FeTlAs (P4/mmm) by r²SCAN -> density 8.32 g/cm³, cohesive energy 3.24 eV/atom, states at Fermi level 0.359 per eV per atom
WCoBe2 (P4mm) by r²SCAN -> density 10.41 g/cm³, energy above competing phases 202 meV/atom, cohesive energy 5.11 eV/atom, states at Fermi level 0.27 per eV per atom
BaLaFe7 (R-3m) by r²SCAN -> density 7.17 g/cm³, energy above competing phases 360 meV/atom, cohesive energy 3.93 eV/atom, states at Fermi level 0.77 per eV per atom
Na3CuSeCl2 (R-3m) by r2SCAN+rVV10 -> density 3.19 g/cm³, energy above competing phases 20 meV/atom, cohesive energy 3.36 eV/atom
Ba3Tb2O5Cl2 (I4/mmm) by r²SCAN -> density 5.94 g/cm³, energy above competing phases 4 meV/atom
Cu3ScSe3 (R-3) by r²SCAN -> density 6.07 g/cm³, energy above competing phases 24 meV/atom, cohesive energy 4.11 eV/atom; vs expt.: Cu3ScSe3 (trigonal, P-3): density 6.5 g/cm³ (X-ray)
KCaBiI6 (C2) by vdW-DF-cx -> density 4.24 g/cm³, energy above competing phases 34 meV/atom
LaCoGe (P4/nmm), non-spin-polarized by r²SCAN -> density 7.25 g/cm³, cohesive energy 4.72 eV/atom, states at Fermi level 0.732 per eV per atom
perovskite HgMnO3 by r²SCAN -> density 9.53 g/cm³, energy above competing phases 134 meV/atom, cohesive energy 3.67 eV/atom
LBO (LiB3O5) (P212121) by r²SCAN -> density 2.99 g/cm³, energy above competing phases 51 meV/atom, cohesive energy 6.35 eV/atom; vs expt.: LiB3O5 (Pna21): density 2.47 g/cm³ (single crystal, X-ray density, X-ray diffraction)
Li3CaCd6 (P6/mmm), non-spin-polarized by r²SCAN -> density 5.59 g/cm³, cohesive energy 1.53 eV/atom, states at Fermi level 0.363 per eV per atom
LaLuOs4P4 (P4/mmm) by r²SCAN -> density 11.90 g/cm³, cohesive energy 6.28 eV/atom, states at Fermi level 0.343 per eV per atom